Computed values

KTl2Rh3F12 (R-3m) by r²SCAN => basal-plane hole effective mass 6.0 m_0, m*_h,∥c 36 m_0
Sr2Ag5Zn4 (Fmmm) by r²SCAN => real dielectric function ε_1(633 nm) -16, imaginary dielectric function ε_2(633 nm) 10